DFT results

When HfCl4 adsorbed on a full inhibitor layer of phenylphosphonic acid (bound by PhPO3H2 + OH* → PC6H5O3* + H* + H2O; 3.3 per nm²) on amorphous HfO2 with 6.7 OH per nm² (1.19 nm² cell) is calculated with ωB97M-V//r2SCAN+rVV10 (remark: not checked against measurements; includes a rearrangement of the surface; it binds more strongly between the inhibitors; one patch of a glass that a learned potential made), the molecular adsorption energy (negative if bound) is -1.39 eV.